With PBE, we obtain for a neutral C vacancy (site 2 of 2) in TaC (P63mc) (32-atom cell, Ta-rich) a formation enthalpy of 1.39 eV.
Calculations on a neutral v$_\text{Mo}$ center (site 2 of 2) in NbMoN$_{2}$ (P3m1, no. 156) (32-atom cell, from the pure elements) with PBE yield a formation enthalpy of 0.76 eV.
Calculations on a neutral S vacancy in a sheet of Al2SeS (36-atom cell, from the pure elements) with PBE (remark: doubtful: it includes the strain energy of another functional's geometry) yield a formation enthalpy of 3.63 eV.
With LDA, we obtain for a neutral Si$_\text{Ge}$ center (site 1 of 5) in ordered Si$_{0.5}$Ge$_{2.5}$N$_{4}$ (Pm, no. 6) (28-atom cell, from the pure elements) (remark: doubtful: it includes the strain energy of another functional's geometry) a formation enthalpy of -2.44 eV.
With PBEsol, we obtain for a neutral v$_\text{Sb}$ center (site 2 of 2) in NaSb (P2$_{1}$/c, no. 14) (32-atom cell, Sb-rich) a formation enthalpy of 0.95 eV.
Calculations on a neutral v$_\text{Cl}$ center in Ba$_{2}$CuO$_{2}$Cl (R-3m, no. 166) (24-atom cell, from the pure elements) with PBE+D3 (remark: doubtful: it includes the strain energy of another functional's geometry) yield a formation enthalpy of 4.66 eV.
Calculations on a neutral v$_\text{Ni}$ center in CoNiSi$_{4}$ (P4/mmm, no. 123) (24-atom cell, from the pure elements) with PBEsol (remark: doubtful: it includes the strain energy of another functional's geometry) yield a formation enthalpy of 2.77 eV.
Calculations on a neutral v$_\text{Sn}$ center (next to 6 Se) in ordered SnS$_{0.5}$Se$_{0.5}$ (R-3m, no. 166) (32-atom cell, from the pure elements) with vdW-DF-C09 (remark: doubtful: it includes the strain energy of another functional's geometry) yield a formation enthalpy of 1.09 eV.
With PBEsol, we obtain for a neutral v$_\text{Zr}$ center in a sheet of ZrPI (36-atom cell, from the pure elements) a formation enthalpy of 4.41 eV.
Calculations on a neutral Ge$_\text{Sb}$ center (site 2 of 2) in GeSb$_{2}$S$_{4}$ (R3m, no. 160) (28-atom cell, from the pure elements) with SCAN (remark: doubtful: it includes the strain energy of another functional's geometry) yield a formation enthalpy of -0.11 eV.
Calculations on a neutral v$_\text{Ge}$ center (next to 4 Ge) in ordered Sn$_{0.25}$Ge$_{0.75}$ (P3m1, no. 156) (36-atom cell, Ge-rich) with r²SCAN yield a formation enthalpy of 1.43 eV.
Calculations on a neutral La$_\text{i}$ center in La$_{3}$AgSiS$_{7}$ (P6$_{3}$, no. 173) (24-atom cell, from the pure elements) with vdW-DF-cx (remark: doubtful: it includes the strain energy of another functional's geometry) yield a formation enthalpy of 0.59 eV.
With PBEsol, we obtain for a neutral Si$_\text{Ge}$ center in spinel Ge$_{2}$SiN$_{4}$ (28-atom cell, from the pure elements) a formation enthalpy of -2.31 eV.
With PBE, we obtain for a neutral P vacancy in TaNbAsP (Imm2) (36-atom cell, from the pure elements) a formation enthalpy of 4.39 eV.
With PBEsol, we obtain for a neutral v$_\text{Ge}$ center (8-fold site) in ZrSi2-type HfGe$_{2}$ (30-atom cell, Hf-rich) a formation enthalpy of 0.22 eV.
Calculations on a neutral v$_\text{La}$ center in LaIr$_{2}$ (Fd-3m, no. 227) (24-atom cell, Ir-rich) with r²SCAN (remark: doubtful: it includes the strain energy of another functional's geometry) yield a formation enthalpy of 0.90 eV.
With PBEsol, we obtain for a neutral V vacancy in Li2VO2 (C2/m) (30-atom cell, from the pure elements) (remark: doubtful: the cell's symmetry or starting geometry may have kept it from a lower structure) a formation enthalpy of -2.33 eV.
With PBEsol, we obtain for a neutral H_i center in Al2GaInSe6 (R3) (30-atom supercell, referenced to the pure elements) (remark: doubtful) a formation enthalpy of 1.11 eV.
With PBEsol, we obtain for a neutral Ni$_\text{Co}$ center in Fe$_{2}$CoNi (P4/mmm, no. 123) (32-atom cell, from the pure elements) a formation enthalpy of 0.25 eV.
Calculations on a neutral Ge$_\text{Te}$ center in a sheet of GaGeTe (24-atom cell, from the pure elements) with PBE yield a formation enthalpy of 1.77 eV.
Calculations on a neutral v$_\text{Al}$ center (site 4 of 5) in GaAl$_{5}$Sb$_{6}$ (Pm, no. 6) (24-atom cell, from the pure elements) with PBEsol (remark: doubtful) yield a formation enthalpy of 2.29 eV.
Calculations on a neutral v$_\text{Si}$ center (site 3 of 7) in ordered Ge$_{0.125}$Si$_{0.875}$ (P1, no. 1) (32-atom cell, Ge-rich) with PBE (remark: doubtful: it includes the strain energy of another functional's geometry) yield a formation enthalpy of 2.69 eV.
Calculations on a neutral v$_\text{Se}$ center in Li$_{2}$In$_{2}$SeS$_{3}$ (C2, no. 5) (48-atom cell, from the pure elements) with r²SCAN yield a formation enthalpy of 2.31 eV.
With MACE-MPA-0 (machine-learned potential), we obtain for a neutral Sn$_\text{P}$ center in SnGePAs (Cm, no. 8) (36-atom cell, from the pure elements) a formation enthalpy of 0.30 eV.